| Formula | Space group | Case | Method | Remark | Result |
|---|---|---|---|---|---|
| cubic Cs2KVBr6 | Fm-3m | spin-unpolarized | LDA | doubtful: the average over energy may be far from the value at the Fermi level itself, and can even change the other way | density of states within about 0.4 eV of the Fermi energy 0.824 states/eV per atom |
| CoNi4Ru2Ge4 | P3m1 | - | AM05 | - | density of states within about 0.4 eV of the Fermi energy 0.825 states/eV per atom |
| triclinic Ti3Au3Zn3Al2Ga | P-1 | P-1-ordered, unlike-pair fraction 67% | r2SCAN | - | density of states within about 0.4 eV of the Fermi energy 0.549 states/eV per atom |
| trigonal HfZrSbAs | P3m1 | - | HSE06 | - | density of states within about 0.4 eV of the Fermi energy 0.230 states/eV per atom |
| orthorhombic Nb2WMoSe8 | Pmm2 | uniaxial strain ε = +0.75% along [100] | rev-vdW-DF2 | - | density of states within about 0.4 eV of the Fermi energy 0.432 states/eV per atom; strain energy Es 0.427 meV atom⁻¹; uniaxial stress (+ tensile, − compressive) 1.017 GPa |
| CoCuAl12 | R-3 | - | PBEsol | - | density of states within about 0.4 eV of the Fermi energy 0.403 states/eV per atom |
| orthorhombic Mg5Ag6Pb | Immm | - | WC | - | density of states within about 0.4 eV of the Fermi energy 0.278 states/eV per atom |
| orthorhombic TaW3Se8 | Imm2 | ε = +1.5% along [100], all other strain components zero | GFN1-xTB (tight binding) | - | density of states within about 0.4 eV of the Fermi energy 0.346 states/eV per atom; strain energy Es 2.212 meV atom⁻¹; uniaxial stress (+ tensile, − compressive) 2.470 GPa |
| trigonal WMo2O8 | P-3m1 | ε_biax = +2% in the (001) plane | r2SCAN-L | - | density of states within about 0.4 eV of the Fermi energy 0.310 states/eV per atom |
| tetragonal Pd10Au2SeS | I4/mmm | ε = +2% along [001], all other strain components zero | PBEsol | - | density of states within about 0.4 eV of the Fermi energy 0.657 states/eV per atom; uniaxial stress (+ tensile, − compressive) 4.358 GPa |
| monoclinic ZrTi3Co2Ni2Ge4 | Pm | at 1.5 GPa | SOGGA11 | - | density of states within about 0.4 eV of the Fermi energy 0.749 states/eV per atom |
| orthorhombic LaYPt4Ni6 | Immm | spin-unpolarized | r2SCAN | - | density of states within about 0.4 eV of the Fermi energy 0.997 states/eV per atom; relative energy E_rel (FM-initialized state taken as zero) 42.57 meV per Ni atom |
| orthorhombic Hf15Co | Cmmm | - | r2SCAN | - | density of states within about 0.4 eV of the Fermi energy 1.317 states/eV per atom |
| Hf6Co4Cu5Au | Amm2 | at 8 GPa | r2SCAN | - | density of states within about 0.4 eV of the Fermi energy 0.669 states/eV per atom |
| trigonal ZrPt3Se5Te3 | P3m1 | - | r2SCAN+rVV10 | - | density of states within about 0.4 eV of the Fermi energy 0.293 states/eV per atom |
| orthorhombic Ti3NbSi2 | Fmm2 | - | r2SCAN | - | density of states within about 0.4 eV of the Fermi energy 0.550 states/eV per atom |
| monoclinic Nb10Mo | C2/m | at 6 GPa | r2SCAN+SOC | - | density of states within about 0.4 eV of the Fermi energy 1.217 states/eV per atom |
| Lu3IrCo2 | P-3m1 | on the lattice of Sc3IrCo2 | r2SCAN | - | density of states within about 0.4 eV of the Fermi energy 0.334 states/eV per atom; spin polarisation near the Fermi level 11.83 %; largest atomic spin magnetic moment 0.984 μ_B |
| monoclinic NbMoTi4Si2C8 | Pm | - | HSEsol | - | density of states within about 0.4 eV of the Fermi energy 0.224 states/eV per atom |
| orthorhombic InB6N4As3 | Imm2 | ε_biax = -2.4% in the (010) plane | LDA | - | density of states within about 0.4 eV of the Fermi energy 0.067 states/eV per atom |
| Nb4MoGa | P4/mcc | on the lattice of Hf4MoGa | OFR2 | - | density of states within about 0.4 eV of the Fermi energy 1.180 states/eV per atom |
| rhombohedral Sr3In2O4Te2 | R-3m | at 6 GPa | OFR2 | - | density of states within about 0.4 eV of the Fermi energy 0.278 states/eV per atom |
| monoclinic Fe5Co2Ni5 | C2/m | shear strain of +3.38% between the [010] and [001] directions | PBEsol | - | density of states within about 0.4 eV of the Fermi energy 0.982 states/eV per atom; spin polarisation near the Fermi level -43.20 %; largest atomic spin magnetic moment 2.662 μ_B; strain energy Es 5.187 meV atom⁻¹; shear stress τ 4.569 GPa |
| Ta4SeS11 | Pm | +2% biaxial strain in the (010) plane | SG4 | - | density of states within about 0.4 eV of the Fermi energy 0.211 states/eV per atom |